First-principles data

Formula & Symmetry & System & Theory & Remark & Result \\
\hline
EtI adsorbed on Si(100)-(2×1), with one OH and one H on each dimer, and every OH on the same side of the row & - & associative (non-dissociative) adsorption at 0.85 nm⁻² & HSE06-D3//r2SCAN+rVV10 & not checked against measurements & adsorption energy, negative when adsorption is favourable -0.53 eV \\
layered hexagonal polymorph of AlN (kept unbuckled) with scandium on 50% of all metal sites (those of one basal plane filled before the adjacent plane is started) & - & fully relaxed Al$_{24}$Sc$_{24}$N$_{48}$ supercell & r2SCAN+rVV10 & - & effective CN of Sc 4.7; mean Sc bond length 2.095 Å; effective CN of Al 4.9; mean Al bond length 2.031 Å; effective CN of N 4.8; mean N bond length 2.060 Å \\
SiH$_{2}$I$_{2}$/monoclinic ZrO$_{2}$($\bar{1}$11) adsorption system, bare surface & - & associative (non-dissociative) adsorption at 0.75 nm⁻² & r2SCAN+rVV10 & partly dissociated, with a bond stretched by over 18%; at best metastable, as a reacted form is lower in r2SCAN+rVV10 & q$_{ads}$ (Bader, net) 0.20 e; vacuum level shift ΔE$_{vac}$ due to adsorption 0.25 eV \\
bare Rh(111) & - & C atom (in C2H5Ga; bonded to 3 H and C) of reacted GaEt3 (split into C2H5Ga (on Rh) and 2 × C2H5 (on Rh)), coverage 1.01 per nm² & r2SCAN on r2SCAN+rVV10 geometries & other products may be lower; the hole is probably overscreened in this small cell; a charge-transfer final state, so the main line may lie higher & Bader charge on C in the core-hole state, including the charge of the hole -1.10 e; ΔN$_{Bader}$ of the adsorbate (core-hole state minus ground state, overestimates charge transfer) 0.69 \\
isolated neutral B–Hg atom pair & - & zero of energy at infinitely separated atoms, lowest electronic state obtained & scalar-relativistic Hartree-Fock & not checked against measurements & interaction potential at an internuclear distance of 0.5 Å 657.1 eV; interaction potential at an internuclear distance of 0.6 Å 380.1 eV; interaction potential at an internuclear distance of 0.7 Å 224.3 eV; interaction potential at an internuclear distance of 0.8 Å 134.0 eV; interaction potential at an internuclear distance of 0.9 Å 82.21 eV; interaction potential at an internuclear distance of 1 Å 51.96 eV \\
amorphous InGaZnO$_{4}$ (a-InGaZnO$_{4}$) & - & O atom (neighbours Zn at 1.94 Å (which has 4 O), Zn at 1.97 Å (4 O), In at 2.16 Å (4 O), In at 2.16 Å (5 O); 2.74 Å from the defect) at an O vacancy holding two H (charge 0; as two H on metals; the missing O was bonded to 1 In, 1 Ga and 1 Zn; nearest metals Ga at 1.9 Å, Zn at 2.3 Å, In at 2.5 Å, Ga at 2.8 Å and Ga at 3.1 Å) & r2SCAN & not checked against measurements; a learned potential made the glass; includes a lasting rearrangement of the glass; with the core hole its sign may differ & O 1s binding energy shift in the initial-state approximation, relative to the O mean in the pristine film 0.01 eV; initial-state O 1s core-level shift (CLS) from the same atom's binding energy in the pristine structure -0.49 eV \\
amorphous phase of In-Ga-Zn-O with 4:1:1 cation stoichiometry & - & O atom (bonded to 4 In; 2.06 Å from the defect) at interstitial H (charge -1; as a hydroxyl; nearest metals Ga at 2.4 Å, In at 2.6 Å, In at 2.7 Å, In at 2.8 Å and In at 3.2 Å) & LAK on r2SCAN geometries & such values missed their lab check; a learned potential made the glass; metals trap two of the electrons, and in HSE06 such forms are almost never as stable as charge +1; includes a lasting rearrangement of the glass & electric quadrupole coupling constant C_Q of the O-17 nucleus -2.00 MHz \\
α-cristobalite SiO2(101) with 4.9 single silanols per nm² & - & C atom (in C4H12NOSi; bonded to 3 H and C; one of 2 alike) of the adsorbed product of the step O-SiH2(NEt2)* + N2O → O-SiH(NEt2)(OH)* + N2 (earlier: SiH2(NEt2)2 binds at O-H and loses NEt2 as HNEt2), coverage 0.61 per nm² & HSE06 ΔSCF on r2SCAN+rVV10 geometries & its lab check passed, but had no case like this; the product may have lower forms & C 1s binding energy (referenced to the vacuum level of the adsorbate-free surface, calibrated to one measured line) 290.27 eV \\
CoSi2 & Fm-3m & fluorite-type structure, in tension along [100], other stresses relaxed & r2SCAN & run without spin, though a magnetic state lies lower at the highest stress; past the first instability in r2SCAN & lowest vibrational frequency of a small supercell strained 15% in tension (rigid translations removed, imaginary shown as negative) -1.13 THz; lowest vibrational frequency of a small supercell strained 17.5% in tension (rigid translations removed, imaginary shown as negative) -1.66 THz; lowest vibrational frequency of a small supercell strained 20% in tension (rigid translations removed, imaginary shown as negative) -1.92 THz; lowest vibrational frequency of a small supercell strained 30% in tension (rigid translations removed, imaginary shown as negative) -1.48 THz; lowest vibrational frequency of a small supercell strained 47.5% in tension (rigid translations removed, imaginary shown as negative) -5.57 THz \\
a 2-atom Pt cluster on monolayer MoS2 & - & lowest flat-lying form & r2SCAN+rVV10 & - & minimum intra-cluster Pt-Pt bond length 2.84 Å; nearest-neighbour distance to surface S 2.22 Å; cluster net charge from Bader analysis 0.11 e; cluster net spin magnetic moment from Hirshfeld analysis 0.0 Bohr magnetons; metal–support adhesion energy of the whole cluster, with the free cluster held in its adsorbed shape (positive if bound) 4.30 eV \\
dissociation of adsorbed SiHF into adsorbed SiH and F on Mo(110) & - & - & optB88-vdW//rev-vdW-DF2 & not checked against measurements & reaction energy with each species adsorbed separately 0.07 eV \\
Ge-adatom defect on free-standing monolayer GeSe in the puckered phase & - & - & HSE06 & the same atoms are lower as another defect; such sites, shapes and spins missed their lab check & μ$_{spin}$, net, at charge +2 0.0 Bohr magnetons; μ$_{spin}$, net, at charge +1 1 Bohr magnetons; μ$_{spin}$, net, at charge 0 0.0 Bohr magnetons; μ$_{spin}$, net, at charge -1 1 Bohr magnetons; μ$_{spin}$, net, at charge -2 0.0 Bohr magnetons \\
gaseous POCl3 & - & name: phosphoryl chloride & ωB97M-V//ωB97X-D3(BJ) & - & chlorine 3p content of the orbital containing the added electron in the relaxed negative ion 52 %; phosphorus 3s content of the orbital containing the added electron in the relaxed negative ion 24 %; phosphorus 3p content of the orbital containing the added electron in the relaxed negative ion 13 %; oxygen 2p content of the orbital containing the added electron in the relaxed negative ion 6 %; r$_{rms}$ of the extra electron's orbital in the relaxed anion 2.2 Å \\
a-Si$_{3}$N$_{4}$ with an areal density of 4.3 per nm² for NH$_{2}$ and 4.3 per nm² for NH & - & reaction N-H* + MoO2Cl2 → N-MoO2Cl* + HCl at a full inhibitor layer of phenol (bound by phenol → C6H5O* + H*; 1.7 per nm²), A = 1.16 nm² per cell & r2SCAN+rVV10 & not checked against measurements; its edge-sharing tetrahedra may be unusually reactive; one patch of a glass that a learned potential made; the slab has a lower form & transition-state energy relative to the separated reactants -0.10 eV; activation barrier from the adsorbed state 1.25 eV; ΔE$_{rxn}$ (separated reactants → adsorbed products) -0.40 eV; reaction energy from the separated reactants to the separated products 0.07 eV \\
rutile TiO2 with 2 Ga for Ti and 1 O vacancy in 24 formula units & - & lowest arrangement found, stress-free, space group Amm2, the ideal rutile cell's axes a ≤ b, single domain at 0 K and fixed strain & PBEsol & the same calculation in r2SCAN+rVV10 missed its lab check; a very soft mode makes the permittivity uncertain along one axis; functionals disagree over twofold along one direction; its symmetry isn't settled; undoped rutile TiO2 comes out much too soft & lower bound on the mean static permittivity 430; static k-value in the a direction 188; b-axis static dielectric constant 188; lower bound on the static permittivity along c 950 \\
gas-phase abstraction Ru(Me-amd)2(CO)2 + H → Ru(CH3NC(CH2)NCH3)(Me-amd)(CO)2 + H2 & - & Me-amd: N,N'-dimethylacetamidinate & ωB97X-D3(BJ) & - & net atomic charge of Ru in the first product by Hirshfeld partitioning 0.42 e; second-product H–H separation for the newly formed bond 0.76 Å; H–H Mayer bond order (newly formed bond, second product) 1.00 \\
Sc3Rh5B2 & P4/mbm & r2SCAN structure & r2SCAN + Boltzmann transport with a constant relaxation time & this method missed its lab check on Hall coefficients for a constant mean free path; so anisotropic that a polycrystal's value can lie far from the mean & ordinary Hall coefficient R$_{0}$ at 295 K in a weak field parallel to a (negative for electron-like carriers) 4.53 ×10⁻¹⁰ m³/C; 295 K low-field ordinary Hall coefficient (B along c, electrons negative, holes positive) 17.3 ×10⁻¹⁰ m³/C; direction-averaged ordinary low-field Hall coefficient R$_{H}$ at 295 K (negative for electrons) 8.78 ×10⁻¹⁰ m³/C \\
the gas-phase reaction TeH → Te + H & - & - & r2SCAN-D4//PBE0-D3(BJ) & spin-orbit coupling is treated only roughly & BDE at 298 K 274.4 kJ mol⁻¹ \\
gaseous [BCl2(OH)]2 & - & - & PBE0-D3(BJ) & - & separation of the two central atoms 4.723 Å \\
bond scission of adsorbed CHOH that gives CH* and OH* on the Al-terminated (110) surface of Al$_{3}$Ta & - & - & rev-vdW-DF2 & not checked against measurements & reaction energy with each species adsorbed separately -1.80 eV \\
the gas-phase dissociative ionization e⁻ + Si(NHtBu) → Si⁺ + NHtBu + 2 e⁻ & - & - & B2GP-PLYP-D3(BJ)//ωB97X-D3(BJ) & not checked against measurements & thermochemical reaction threshold ΔE(0 K) 12.18 eV \\
gas-phase ligand-exchange reaction SiH(CH$_{3}$)$_{3}$ + SiH$_{2}$Cl$_{2}$ → SiCl(CH$_{3}$)$_{3}$ + SiH$_{3}$Cl & - & - & ωB97X-D3(BJ) & - & distance between the Si and H atoms of the reacting bond in the first reactant 1.49 Å; Mayer bond order (MBO) of the reactive Si–H bond in the first reactant 0.94; Si partial charge in the first reactant (Hirshfeld scheme) 0.36 e; second reactant's reacting Si–Cl bond length 2.04 Å; Mayer bond order (MBO) of the reactive Si–Cl bond in the second reactant 1.18; Hirshfeld charge on Si in the second reactant 0.35 e \\
non-crystalline SiOₓ of composition x = 1.75 (Si$_{40}$O$_{70}$ cell) & - & reaction Si-O + HF → Si-F + H-O of one molecule with one Si-O bond, at one 1.65 Å bond picked for a low transition state, with the attacked Si bonded to 3 O and 1 Si, and the leaving O to 2 Si at an angle of 135° to the bond, in the product & r2SCAN+rVV10 & the glass is a bond-switching model & interatomic distance from the attacked Si center to the leaving-group O 3.19 Å; separation between the Si under attack and the incoming molecule's F 1.62 Å; d(F_molecule–H_transferred) 1.71 Å; distance d(O–H) between the leaving and transferred atoms 0.97 Å \\
Si(111) surface covered with adsorbed hydrogen & - & neutral Bi atom on Si's site, A = 1.15 nm² per surface cell & r2SCAN+rVV10 & this method missed its lab check & segregation energy from the eighth atomic layer to the top atomic layer (negative if favourable) 0.53 eV; segregation energy from the eighth atomic layer to the second atomic layer (negative if favourable) 0.10 eV; segregation energy from the eighth atomic layer to the third atomic layer (negative if favourable) -0.01 eV; segregation energy from the eighth atomic layer to the fourth atomic layer (negative if favourable) 0.00 eV; segregation energy from the eighth atomic layer to the top atomic layer, with that site's H gone to the gas as ½ H2 (negative if favourable) -1.37 eV \\
Ru2Al3 & I4/mmm & interstitial N, most stable site, N next to 2 Al and 4 Ru, N taken from N2 gas & r2SCAN & not checked against measurements & E$_{sol}$ (no ZPE) 0.38 eV; ZPE-corrected solution energy 0.42 eV \\
PF$_{3}$/RuAl(110), Al/Ru-terminated surface & - & in-plane cell area 1.01 nm² & harmonic free energies on rev-vdW-DF2 & not checked against measurements; rough, and ignores reactions & equilibrium θ under PF$_{3}$ (10 Pa, 200 °C) 3.9 per nm²; equilibrium θ under PF$_{3}$ (10 Pa, 300 °C) 3.9 per nm²; equilibrium θ under PF$_{3}$ (10 Pa, 400 °C) 3.9 per nm² \\
bare (001) surface of C54-TiSi$_{2}$ & - & O atom (bonded to H and C, and to Ti of the surface) of intact adsorbed EtOH, θ = 0.64 nm⁻² & PBEsol ΔSCF on r2SCAN+rVV10 geometries & its lab check passed, but had no case like this; the thin slab distorts; the surface is metastable, as it has a lower form & Fermi-referenced O 1s XPS binding energy calibrated to a single measured peak 534.09 eV \\
WF6 adsorbed on bare monoclinic HfO2(-111) & - & coverage 0.76 per nm², intact & ωB97M-V//r2SCAN+rVV10 & not checked against measurements; at best metastable, as a reacted form is lower in r2SCAN+rVV10 & adsorption energy, negative when adsorption is favourable -2.78 eV \\
bare W(110) & - & reaction HfCp(NMe2)3 → Hf(C5H5)(NMe2)2* + NMe2* (HfCp(NMe2)3 = (cyclopentadienyl)tris(dimethylamido)hafnium) at a full inhibitor layer of butanal (bound by butanal → C4H7O* + ½ H2; 4.0 per nm²), 1.48 nm² cell, gas at 10 Pa & transition-state theory on r2SCAN+rVV10 & not checked against measurements; from a constrained structure, not a true saddle; the inhibitors move aside, over an unknown barrier; with estimated vibrations & log10 of the attempt frequency for reaction from the adsorbed state in s⁻¹ at 250 °C 8.2; log10 of the forward rate constant from the adsorbed state (s⁻¹) at 250 °C -26.8 \\
the gas-phase reaction B(NEtMe)3 → BH(NEtMe)2 + MeN=CHMe & - & - & transition-state theory on ωB97M(2)//PBE0-D3(BJ) & not checked against measurements & log10 of the high-pressure-limit rate constant in s⁻¹ at 200 °C -18.1; log10 of the high-pressure-limit rate constant in s⁻¹ at 300 °C -12.5; log10 of the high-pressure-limit rate constant in s⁻¹ at 400 °C -8.5 \\
α-Al2O3 & R-3c & Si on Al's site next to a vacancy of O, charge -2, spin 1/2, about C1 symmetry, nucleus: Al with 5 O at 1.79 to 2.16 Å, 2.33 Å from the atom with the most spin & DD-PBE0 on HSE06 geometries & - & aluminum-27 nuclear quadrupole coupling eQV_zz/h -15.3 MHz; Voronoi spin population of the atom 0.051 electrons \\
saddle point on the gas-phase reaction path from SiCl(CH$_{3}$)$_{3}$ + Si(OH)(NH$_{2}$)$_{3}$ to Si(CH$_{3}$)$_{3}$(OSi(NH$_{2}$)$_{3}$) + HCl & - & singlet path; second reactant: a molecular model of a silanol on nitride; surface modeled: silicon nitride & ωB97X-D3(BJ) & - & r(Si–Cl) for the bond being broken 2.38 Å; Mayer bond order of the breaking Si–Cl bond 0.69; r(H–O) for the bond being broken 0.98 Å; Mayer bond order of the breaking H–O bond 0.86; r_Si–O (forming bond) 2.03 Å; Mayer bond order of the forming Si-O bond 0.53 \\